DFT results

When the reaction Ru(PhEt)(chd)* → Ru(cyclo[C(CHCH3)CHCHCHCHCH])(chd)* + H* on Ru(0001) precovered with 7.5 O per nm² (1.59 nm² cell, PhEt: ethylbenzene, chd: 1,3-cyclohexadiene) is calculated with harmonic transition-state theory on r²SCAN+rVV10//rev-vdW-DF2 (remark: the same calculation in rev-vdW-DF2 missed its lab check on clean surfaces' barriers; may be too fast, as any rise to the separated fragments isn't counted), the log10 of the forward rate constant in s⁻¹ (200 °C) is 9.9, the log10 of the forward rate constant in s⁻¹ (300 °C) is 10.4 and the log10 of the forward rate constant in s⁻¹ (400 °C) is 10.8.

We ran harmonic transition-state theory on RPBE//rev-vdW-DF2 on CH$_{3}$CH* dissociation into CH$_{3}$* and CH* on Mo(110) and found that its log10 of the forward rate constant in s⁻¹ (200 °C) is 3.7, its log10 of the forward rate constant in s⁻¹ (300 °C) is 5.5, its log10 of the forward rate constant in s⁻¹ (400 °C) is 6.7 and its log10 of the backward rate constant in s⁻¹ (300 °C, per site at unit coverages) is -2.0.